| Compound | Space group | Case | Functional | Remark | Result |
|---|---|---|---|---|---|
| trigonal Hf4ZrS9Te | P3m1 | neutral S vacancy (V_{S}) (site 5 of 9), 45-atom supercell, referenced to the pure elements | r²SCAN+D3(BJ) | - | E_form 4.59 eV |
| CdAt2 | R-3m | sheet, 4 layers | HSE06+D3 | - | cleavage energy 0.16 J/m^2 |
| Li2HCl | R-3m | (11-20) surface, 11.6 Å film | HSE06@PBE | - | computed energy gap 4.61 eV |
| LaFe2Si | - | thin film exposing the (11-20) face, around 8 Å in thickness, indices relative to the ordered structure's axes, outermost Fe exchanged for Mn | PBEsol | - | mean nearest-neighbor separation 2.456 Å; thickness t measured between outermost atomic centres 6.172 Å; nearest-neighbor distance between a substituted site and the rest of the film 2.356 Å |
| SbTeBr | P3m1 | - | SCAN+rVV10 | - | V/N 33.0 A^3/atom |
| orthorhombic NaAgF4 | Fmmm | Na-site Mg (Mg_{Na}), site fraction 1/4 | LDA | doubtful: the moment doesn't fit the electron count, so bands are partly filled on this k-mesh | total spin magnetic moment of the cell 0.776 μ_B; maximum local spin moment 0.174 μ_B |
| MgHg2Zn2Te5 | R3m | - | PET-OMAD-S (machine-learned potential) | - | E_form -0.36 eV/atom |
| fluorite-type nickel disilicide | - | Ni-site Hf (Hf_{Ni}), site fraction 1/8 | r2SCAN | - | density of states within about 0.4 eV of the Fermi energy 0.355 states/eV per atom |
| Mn2Co3PtNi2 | Cmmm | - | EV93 | - | magnetic moment 1.65 μB/atom |
| tetragonal Be12Nb | I4/mmm | neutral Be vacancy (V_{Be}) (12-fold site), periodic cell with 52 atoms | vdW-DF3-opt2 | - | density of states within about 0.4 eV of the Fermi energy 0.203 states/eV per atom |
| hexagonal Ca6PdBi2 | P-62m | (10-10) surface plane, 7.2 Å thin film | r²SCAN+SOC | - | work function 2.89 eV |
| orthorhombic Ti2MoGe2Si4 | C222 | - | r2SCAN | - | unit-cell parameter a 4.755 Å; cell length b 8.270 Å; unit-cell parameter c 6.544 Å |
| trigonal In2CuAu3Sn3 | P3m1 | In-site Mg (Mg_{In}) (4-fold site), site fraction 1/8 | PBEsol | doubtful | substitution energy -0.68 eV |
| cubic SrGd2O4 | Fd-3m | Sr-site Pb (Pb_{Sr}), site fraction 1/4 | r2SCAN | - | total spin magnetic moment of the cell 56 μ_B; maximum local spin moment 6.746 μ_B |
| rhombohedral SrMnF6 | R-3m | (11-20) surface plane, 10.7 Å thin film | PET-OMat-S (machine-learned potential) | - | γ_surf 0.16 J/m^2 |
| monoclinic Sc5SiSe5 | C2/m | - | r2SCAN | - | E_form -1.76 eV/atom |
| CaMnIrGe2 | I-4m2 | (100) surface, 4.0 Å film | PBEsol | - | magnetic moment 0.73 μB/atom |
| Nb5C4N | R-3m | - | r2SCAN | - | density of states within about 0.4 eV of the Fermi energy 0.374 states/eV per atom |
| fergusonite gadolinium orthoniobate | - | - | r2SCAN | - | E_form -3.41 eV/atom |
| SrMg2PtGe | I4mm | Ag substituting for Mg, 1 in 10 | MACE-MPA-0 (machine-learned potential) | - | substitution energy 0.56 eV |
| tetragonal TaNb2Mn3 | P4/mmm | neutral interstitial H (H_{i}), periodic cell with 24 atoms | PBEsol | - | density of states within about 0.4 eV of the Fermi energy 0.523 states/eV per atom |
| HfZr3Ru4Co16 | P-43m | - | PET-OMat-S (machine-learned potential) | - | VRH shear modulus G 68.56 GPa; Young's modulus (Voigt–Reuss–Hill average) 183.3 GPa; highest phonon frequency at q = 0 for the cell used in the calculation 344.7 cm⁻¹; ΔH_mix relative to ZrRuCo4 (F-43m) and HfRuCo4 (F-43m) -0.156 meV/atom; Hill-averaged Poisson ratio 0.337; longitudinal sound velocity vl (polycrystalline) 5.385 km/s |
| orthorhombic CrRu3 | Imm2 | (100) surface plane, 5.3 Å thin film | r2SCAN | - | mean nearest-neighbor separation 2.422 Å |
| tetragonal CaMgSi2P4 | I-4 | (100) surface plane, 6.3 Å thin film | PBEsol | - | mean nearest-neighbor separation 2.329 Å; slab thickness d between the centres of the outermost atoms 6.220 Å; shortest interatomic distance 2.170 Å |
| orthorhombic TiMnSb | Pnma | (010) surface plane, 7.6 Å thin film | PBEsol | doubtful | density of states within about 0.2 eV of the Fermi energy 0.878 states/eV per atom; spin polarization P close to the Fermi level -30.07 %; maximum local spin moment 3.120 μ_B |
| monoclinic Bi2SSeI2 | Pm | two-dimensional (2D) nanosheet, 2-layer-thick film | r²SCAN+D3(BJ) | doubtful | E_vac − E_VBM 6.18 eV |
| La2Ag3CuSn4 | P-4m2 | neutral Ag-on-Sn antisite (site 2 of 3), 30-atom cell, from the pure elements | PBEsol | - | E_form 0.47 eV |
| tetragonal ordered GaP0.8Sb0.2 | I-4 | neutral interstitial O (O_{i}), 30-atom supercell, referenced to the pure elements | MACE-MPA-0 (machine-learned potential) | - | E_form -1.54 eV |
| tetragonal IrPtNi2Al4 | I4mm | - | PBEsol | - | density of states within about 0.2 eV of the Fermi energy 0.452 states/eV per atom; VRH shear modulus G 61.66 GPa; Young's modulus (Voigt–Reuss–Hill average) 167.3 GPa; elastic stiffness c11 305.1 GPa; elastic stiffness c12 100.6 GPa; elastic stiffness c13 179.7 GPa |
| tetragonal Ti3IrCo2 | P4/mmm | neutral Ti vacancy (V_{Ti}) (13-fold site), periodic cell with 24 atoms | PBEsol | - | average outward displacement of the defect's nearest neighbors -0.021 Å; largest host-atom relaxation distance 0.112 Å |
| monoclinic Fe8Pt7Sb | C2/m | pair in the far arrangement | PBEsol+DMFT | - | largest long-lived d-shell local moment in the paramagnetic state 2.652 μ_B; largest unscreened (instantaneous) d-shell local moment 2.852 μ_B |
| orthorhombic ScHf2NiCu2Al3 | Amm2 | neutral Sc vacancy (V_{Sc}), 36-atom supercell, referenced to the pure elements | MACE-MPA-0 (machine-learned potential) | - | E_form 3.16 eV |